Calculated properties

formula  symmetry  system  method  theoretical band gap [eV]
hexagonal NaBrF<sub>2</sub>  P6<sub>3</sub>/mmc, #194  on the lattice of NaClF2  TM  1.4
rhombohedral KNbO<sub>3</sub>  -  +0.5% biaxial strain in the (10-10) plane  HSE06  3.6